Task: estimate the result of a mean-field microkinetic model on optB88-vdW//rev-vdW-DF2 (worse than guessing on published processes) for thermal (non-plasma) ALD of MoSi2 on the Mo/Si-terminated tetragonal MoSi2(110) surface, MoF5 first, then SiH2I2 (doses: 10 Pa for 2 s then 100 Pa for 10 s, with 5 s purges) (remark: this model missed its lab check; growth from the precursor alone may be false; some by-products' volatility is assumed; self-limited growth; the amount may depend on the film's assumed reach).
Answer: net growth per cycle (GPC) of Mo at 300 °C 6.3 atoms/nm², net growth per cycle (GPC) of Si at 300 °C 13 atoms/nm², net growth per cycle (GPC) of Mo at 400 °C 15 atoms/nm² and net growth per cycle (GPC) of Si at 400 °C 29 atoms/nm²

Q: What does a mean-field microkinetic model on RPBE//rev-vdW-DF2 (worse than guessing on published processes) give for Mo3Si grown by thermal ALD on Si-terminated Mo3Si(110) with the pulse sequence MoH2Cp2 → Si2H6 (doses: 10 Pa for 2 s then 100 Pa for 10 s, with 5 s purges) (remark: this model missed its lab check; growth from the precursor alone may be false; the model has no sink for the precursor's carbon, so any that stays limits growth; no growth of Mo3Si, with solid SiC favoured; that may be false, as this functional puts deposition too far uphill)?
A: The net growth per cycle (GPC) of Mo at 200 °C is 0.00 atoms/nm² and the net growth per cycle (GPC) of Si at 200 °C is 0.00 atoms/nm².

Q: What does a mean-field microkinetic model on RPBE//rev-vdW-DF2 (worse than guessing on published processes) give for thermal ALD of Mo2N on Mo/N-terminated β-Mo2N(001) from MoH2Cp2, then N2H4 (doses: 10 Pa for 2 s then 100 Pa for 10 s, with 5 s purges) (remark: this model missed its lab check; the model lacks some of a nitride's states, so a lack of growth may be false; the precursor already loosens a ligand as it lands; the model has no sink for the precursor's carbon, so any that stays limits growth; saturation is unsure, as dense layers rebuild the surface; no growth of Mo2N, with solid C favoured; that may be false, as this functional puts deposition too far uphill)?
A: The net growth per cycle (GPC) of Mo at 100 °C is 0.00 atoms/nm², the net growth per cycle (GPC) of N at 100 °C is 0.00 atoms/nm², the net growth per cycle (GPC) of Mo at 200 °C is 0.00 atoms/nm², the net growth per cycle (GPC) of N at 200 °C is 0.00 atoms/nm², the net growth per cycle (GPC) of Mo at 300 °C is 0.00 atoms/nm² and the net growth per cycle (GPC) of N at 300 °C is 0.00 atoms/nm².

Task: estimate the result of a mean-field microkinetic model on optB88-vdW//rev-vdW-DF2 (worse than guessing on published processes) for thermally activated (plasma-free) ALD of Mo5Si3 on Mo5Si3(110) with Si termination, exposures in the order Mo(C6H6)2, Si2Cl6, H2 (doses: 10 Pa for 2 s then 100 Pa for 10 s then 100 Pa for 10 s, with 5 s purges) (remark: this model missed its lab check; the model has no sink for the precursor's carbon, so any that stays limits growth; self-limited growth, off the film's composition, with solid MoC favoured).
Answer: net growth per cycle (GPC) of Mo at 400 °C 0.49 atoms/nm² and net growth per cycle (GPC) of Si at 400 °C 0.00 atoms/nm²

Q: What does a mean-field microkinetic model on optB88-vdW//rev-vdW-DF2 (worse than guessing on published processes) give for thermal (plasma-free) ALD of Mo on Mo(110), MoCl5 + H2 chemistry (doses: 10 Pa for 2 s then 100 Pa for 10 s, with 5 s purges) (remark: this model missed its lab check; no growth of Mo; that may be false, as this functional puts deposition too far uphill)?
A: The net growth per cycle (GPC) of Mo at 400 °C is 0.071 atoms/nm².